Calculated properties

Formula; Space group; Case; Theory; Density of states within about 0.4 eV of the Fermi energy [states/eV per atom]
trigonal TiPt3Te8; P-3m1, #164; point defect Ti_Pt^{0} (site 1 of 2), 36-atom cell; r2SCAN+rVV10; 0.520
Cu3AsS3Se; Cm; Ag substituting for Cu (site 1 of 2), 1 in 12; DFT (LDA); 0.300
Ni2In3; P-3m1; Y substituting for In (6-fold site), 5.56% Y; vdW-DF2; 0.436
tetragonal WRu3CoSi5; P4mm, #99; point defect Mn_Ru (next to 1 Co, 4 Ru, 8 Si and 1 W), 1 in 12; r2SCAN+SOC; 0.444
trigonal Sc3RhIn3Sn2; P31m, #157; point defect Rh_Sc^{0}, 27-atom cell; DFT (LDA); 0.445
tetragonal SrPdGe3; I4mm, #107; point defect V_Sr^{0}, 25-atom cell; DFT (LDA); 0.383
orthorhombic Zr5Ge3; Fmmm, #69; point defect Sb_Ge (9-fold site), 1 in 12; GAM; 0.878
Hf3C2; C2/m; -; HSE03; 0.397